{"compound": "the gas-phase protolysis ScBr3 + HI → ScBr2I + HBr", "method": "ωB97M-V//ωB97X-D3(BJ)", "remark": "this method missed its lab check on transition metals' reaction enthalpies", "ΔH of reaction at 298 K [kJ/mol]": 13.6, "reaction Gibbs free energy (T = 100 °C, p = 1 bar) [kJ/mol]": 10.7, "reaction Gibbs free energy (T = 200 °C, p = 1 bar) [kJ/mol]": 10.0, "reaction Gibbs free energy (T = 300 °C, p = 1 bar) [kJ/mol]": 9.3, "reaction Gibbs free energy (T = 400 °C, p = 1 bar) [kJ/mol]": 8.6}